Calculated properties

[PBEsol, with HSE06's band energies] CdSiAsP (space group I212121): percentage of hole resistivity due to acoustic phonon scattering (rounded to the nearest 5%) = 5 %, hole transport lifetime τ_tr = 83 fs, hole mobility along the highest-mobility axis (full matrix elements) = 520 cm²/Vs, p-type Seebeck coefficient magnitude predicted by that model for 10¹⁸ carriers/cm³ = 340 μV/K, m*_DOS,h (HSE06 bands) = 0.40 m_0, hole weighted mobility μ_w (mobility × DOS mass^(3/2)) = 90 cm²/Vs
[r²SCAN+rVV10] GaAlSb2 (space group P-4m2): formation energy from the elements = -0.2 eV atom⁻¹
[r²SCAN+rVV10] RbHf2Se6 (space group Immm): b-axis plasma frequency = 7.64 eV, ω_p,c = 0.06 eV, ω_p (maximum over directions) = 7.64 eV
[r²SCAN+U] CrF3 (space group R-3c): maximum local magnetic moment = 2.40 μB, magnetic polarization J = 0.00 T, min(E_non-FM) − E_FM = -8.2 meV per magnetic atom [experiment: ordered moment = 3 μB (rhombohedral VF3 type, for Cr, neutron diffraction)]
[strained cells' levels (r²SCAN, without spin-orbit coupling)] Ca4Cu2O7 (space group P21/c): hole deformation potential Ξ_h = 1.1 eV
[r²SCANh] Sr5Nb2O10 (space group Cmc21): calculated minimum direct band gap = 4.17 eV, calculated E_g (with SOC) = 4.14 eV, mass per unit volume = 4.99 g/cm³, energy above the convex hull of competing phases = 54 meV per atom
[r2SCAN meta-GGA] MgHg3Te4 (space group P-43m): ε_∞ (r2SCAN) = 10.70
[r2SCAN meta-GGA] Ti4NiSb2 (space group I4/mcm): magnetic moment per atom = 0.0 Bohr magnetons per atom
[r2SCAN meta-GGA] MgBe2Se3 (space group Cc): volume = 20 Å3/atom
[r2SCAN meta-GGA] Pr2PdGa7 (space group P-4m2): volume = 20 Å3/atom
[r²SCAN, at 300 K with vibrations] PuB2C (space group R-3m): equilibrium volume at 300 K (r2SCAN + phonons) = 11.60 Å3/atom
[r2SCAN meta-GGA] trirutile-type magnesium tantalate: κ-weighted median phonon MFP (r2SCAN, BTE, 300 K) = 24.3 nm, direction-averaged phonon thermal conductivity of the isotopically pure crystal at 300 K from the Boltzmann transport equation with r2SCAN = 6.80 W m⁻¹ K⁻¹, four-phonon contribution to the total scattering rate of heat-carrying phonons at 300 K (BTE, r2SCAN) = 12.8 %